First-principles data

crystal	case	method	remark	partial charge of the attacked strontium from Bader analysis [e]	Bader charge q(O) of the leaving atom [e]	Bader charge on the attacking H atom of the molecule [e]	partial charge (Bader) on the transferred H [e]
SrTiO₃ (amorphous)	reaction Sr-O + H2 → Sr-H + H-O of one molecule with one Sr-O bond, at one 2.55 Å bond picked for a low transition state, with the attacked Sr bonded to 8 O, and the leaving O to 2 Ti and 2 Sr at angles of 99°, 118° and 155° to the bond, with the molecule beside it, before it reacts	r2SCAN+rVV10	a learned potential made the glass; other bonds change too	1.63	-1.28	-0.06	0.02